monoclinic germanium dioxide, (001) face, 9.6 Å film / HSE / avg. NN distance rNN: 1.796 angstrom / vertical distance between the film's topmost and bottommost nuclei: 9.428 angstrom / shortest nearest-neighbor distance: 1.745 angstrom
Cs8S2TeSe (C2/m) / GGA-PBEsol (remark: doubtful: it relaxed to a cell whose proportions differ from the given one's by over 8%) / hole effective mass (harmonic mean over directions): 2.032 m_0 / G_VRH: 5.15 GPa / VRH Young's modulus: 13.76 GPa / maximum phonon frequency at Γ (simulation cell): 152.8 1/cm / E_mix (ref. Cs4SSe and Cs4STe, both R-3m): 1.325 meV atom⁻¹ / Poisson's ratio (Voigt–Reuss–Hill average): 0.335
PdCuSn2 (P-3m1), neutral copper antisite on the palladium site, 36-atom cell / r²SCAN / density of states within about 0.4 eV of the Fermi energy: 0.324 states/eV per atom
Sr6Pt2Pd (P-31m), (10-11) face, 14.1 Å film / r²SCAN / avg. NN distance rNN: 2.981 angstrom / vertical distance between the film's topmost and bottommost nuclei: 13.17 angstrom / shortest nearest-neighbor distance: 2.907 angstrom
In2Ga5Sb7 (I-4m2), boron dopant on a gallium site (site 2 of 3), 1 in 10 / r²SCAN+D3(BJ) / calculated highest occupied to lowest unoccupied eigenvalue gap: 0.161 eV
CsUAuSe3 (Cmcm) / GGA-PBEsol / length of lattice vector a: 4.124 angstrom / lattice parameter b: 15.84 angstrom / c lattice constant: 10.54 angstrom / calculated density: 7.768 g/cm^3 / avg. NN distance rNN: 2.778 angstrom / shortest nearest-neighbor distance: 2.544 angstrom
Ba3CaMg4Bi8 (I4mm) / GGA-PBEsol / E_f: -0.64 eV/atom
Sc5SnTe5 (C2/m), (100) face, 18.4 Å film / r²SCAN+SOC / density of states within about 0.2 eV of the Fermi energy: 0.404 states/eV per atom
Na3CoO2 (P42/mnm), (100) surface, 13.9 Å film / r²SCAN / maximum atom-resolved spin moment: 1.744 μ_B
Mn3Pt4Ni4 (Immm) / GGA-PBEsol / E_f: -0.14 eV/atom
Sr4FeCo3N8 (Cm) / r²SCAN / density of states within about 0.4 eV of the Fermi energy: 0.585 states/eV per atom / E_mix (ref. SrFeN2 and SrCoN2, both Cmce): -4.683 meV atom⁻¹
Sc6IrSb2 (P-62m), (10-10) face, 6.6 Å film / rMS-RPBEl / calculated energy band gap: 0.00 eV
La2Ir3Ga (R-3m), neutral lanthanum vacancy defect, 24-atom cell / vdW-DF3-opt1 / density of states within about 0.4 eV of the Fermi energy: 0.567 states/eV per atom
LaRuGe (P4/nmm), (100) face, 12.9 Å film / LDA (remark: doubtful: it includes the strain energy of another functional's geometry) / surface energy γ: 1.37 J m-2
La3ScZn4 (P4/mmm), (110) face, 7.4 Å film / r²SCAN / surface energy γ: 0.89 J m-2
Pd3Ge (Pnma), (010) face, 3.9 Å film / HISS / density of states within about 0.2 eV of the Fermi energy: 0.327 states/eV per atom
InAlSe3 (Cc) / MGGAC / calculated energy band gap: 2.41 eV
Ag2CdZn3Ga2S8 (P1), Cl substituting for S (site 2 of 8), 1 in 16 / optPBE-vdW (remark: doubtful: it includes the strain energy of another functional's geometry) / substitution energy E_sub: 0.96 eV
ordered Mg0.8Zn0.2Se (I-4m2), (100) face, 4.1 Å film / r²SCAN / ionization energy: 6.44 eV
ordered CdSe0.5S0.5 (P-4m2) / PET-OMat-S (machine-learned potential) / volume per atom: 28.0 Å³ per atom
AgCu2Al4 (I4mm), (100) face, 6.9 Å film / GGA-PBEsol (remark: doubtful: the cell's symmetry or starting geometry may have kept it from a lower structure) / vacuum work function: 4.12 eV
RhCu5 (Cmmm), (100) face, 7.3 Å film / HSE / vacuum work function: 4.61 eV
cadmium fluoride (P42/mnm), gallium dopant on a cadmium site, 1 in 8 / r²SCAN+SOC / substitution energy E_sub: 0.07 eV
CaRhSb2 (P4/nmm), (100) face, 8.6 Å film / r²SCAN / avg. NN distance rNN: 2.770 angstrom / vertical distance between the film's topmost and bottommost nuclei: 7.023 angstrom / shortest nearest-neighbor distance: 2.523 angstrom
Ti3VC2Sb2 (P3m1), (11-20) face, 8.0 Å film / TM / vacuum work function: 4.12 eV
AuAg2Sn (I-4m2) / BEEF-vdW / density of states within about 0.4 eV of the Fermi energy: 0.262 states/eV per atom
Mg6IrZn (I4/mmm), tin dopant on a zinc site, 1 in 9 / r²SCAN (remark: doubtful) / substitution energy E_sub: 0.65 eV
U2Ni12P7 (P-6), lanthanum dopant on a uranium site (18-fold site), 1 in 4 / GGA-PBEsol / substitution energy E_sub: -0.83 eV
Zr2ZnAl (Amm2), (010) face, 10.1 Å film / r²SCAN+rVV10+SOC (remark: doubtful: it includes the strain energy of another functional's geometry) / surface energy γ: 2.00 J m-2
W4AlSe8 (F-43m), bromine dopant on a selenium site (4-fold site), 1 in 16 / r²SCAN (remark: doubtful: the cell's symmetry or starting geometry may have kept it from a lower structure) / substitution energy E_sub: 0.28 eV
ordered Ga0.5Al0.5Bi (R3m), (11-20) face, 11.2 Å film / HISS / calculated energy band gap: 0.65 eV
double perovskite Ca2AlTaO6, (010) face, 8.1 Å film / mTASK / ionization energy: 5.72 eV